First-principles data

Within r2SCAN+rVV10, a (1 2 1)-oriented surface of AuCd4 [I4/m, No. 87] is found to have a surface energy of 0.60 J/m².

Cs8H3O [R-3m, No. 166] was studied in r2SCAN+rVV10, where its energy of formation equals -0.44 eV per atom.